DFT results

Ca2MgS3 in Pnma, (001) surface / r²SCAN / specific surface energy: 0.61 J m-2
Y4AuTe3 in Cmmm, (010) surface / r2SCAN+rVV10 / specific surface energy: 0.75 J m-2
CsAgI2 in C2/c, (001) surface / r²SCAN / specific surface energy: 0.12 J m-2
brookite (TiO$_2$), (031) face / r²SCAN / specific surface energy: 0.98 J m-2; vs observed: TiO2 (brookite, Pbca): mean surface energy = 1 J/m² (calorimetry)
LaMoN3 in R3c, (10-14) surface / GGA-PBEsol (remark: may be polar) / specific surface energy: 2.09 J m-2
tetragonal Be$_3$CoO in P$\bar{4}$m2, #115, (100) face, spin polarisation off / GGA-PBEsol (remark: perhaps lowered by a distortion) / specific surface energy: 2.38 J m-2
orthorhombic GaLiS$_2$, (100) face / r²SCAN / specific surface energy: 0.56 J m-2
triclinic Re$_3$Tl$_2$Cl$_{18}$ in P1, #1, (10$\bar{1}$) face / r2SCAN+rVV10 (remark: may be polar) / specific surface energy: 0.16 J m-2
tetragonal HgSe in P4$_2$/mnm, #136, (301) face / r2SCAN+rVV10 (remark: perhaps lowered by a distortion) / specific surface energy: 0.19 J m-2
trigonal BaSb$_2$O$_6$ in P$\bar{3}$1m, #162, (10$\bar{1}$1) face / r²SCAN / specific surface energy: 0.88 J m-2
monoclinic VNb$_2$Se$_8$S in P2$_1$/m, #11, (100) face / r2SCAN+rVV10 / specific surface energy: 0.32 J m-2
monoclinic Co$_2$ScLaC$_2$ in P2$_1$, #4, (100) face, spin polarisation off / GGA-PBEsol / specific surface energy: 0.97 J m-2